| compound | symmetry | functional | energy of formation [eV/atom] |
|---|---|---|---|
| Ag4HgGe2O7 | Cc, no. 9 | DFT (PBEsol) | -0.78 |
| TaZr2SiGe | Pmc21 | r2SCAN meta-GGA | -0.84 |